r2SCAN+rVV10 gives the potassium titanium antimonide KTi₆Sb₈ [P6/mmm] a formation energy from the elements of -0.50 eV/atom.
DFT-r2SCAN gives a (001) slab of manganese titanium nitride MnTiN₂ [Pna2₁] (remark: may be polar) a specific surface energy of 1.71 J m-2.
DFT-r2SCAN gives the Hf-Ni-Cu compound HfNiCu₂ [Pmmn] a volume per atom of 13.4 Å3/atom.
DFT-HSE06 predicts that V3Si2O8 [Cmce] has a volume per atom of 10.1 Å3/atom.